r2SCAN predicts that W2MoVO8(010) surface (Cmmm, #65) (3.4 Å thick) (remark: doubtful) has a magnetic moment of 0.5 μB per atom.

PBEsol gives Fe2PdNi(100) surface (I4/mmm, #139) (9.0 Å thick) a magnetic moment of 1.7 μB per atom.

PBEsol predicts that Co4PdNi(11-20) surface (P3m1, #156) (5.1 Å thick) has a magnetic moment of 1.3 μB per atom.

PBEsol predicts that the (001) face of dicobalt carbide (Co2C) (Pnnm, #58) (7.1 Å thick) has a magnetic moment of 0.3 μB per atom.

r2SCAN gives CmCl3(10-10) surface (P63/m, #176) (12.7 Å thick) a magnetic moment of 1.8 μB per atom.

v2-sregTM predicts that CuAgB2F10 (P4, #75) has a magnetic moment of 0.1 μB per atom.

r2SCAN gives WIrCo2(110) surface (Cmcm, #63) (9.1 Å thick) a magnetic moment of 0.6 μB per atom.

PBEsol predicts that RhPd3(100) surface (I4/mmm, #139) (5.8 Å thick) has a magnetic moment of 0.1 μB per atom.

HSE06 predicts that Cs2KNiF6(110) surface (Fm-3m, #225) (9.4 Å thick) has a magnetic moment of 0.2 μB per atom.

HSEsol gives Ni7RhPd2 (C2) a magnetic moment of 0.8 μB per atom.

PBEsol gives a (101) film of VCu2 (~10 Å thick ({331} of the parent cubic lattice), outermost Cu replaced by Au) a magnetic moment of 0.1 μB per atom.

PBEsol gives PtCo3Rh2Al6 (Amm2) (remark: doubtful) a magnetic moment of 0.0 μB per atom.